Computed values

According to r2SCAN+D4, monoclinic (C4H8O2)(C2I2) in C2/m has a calculated direct band gap of 3.96 eV.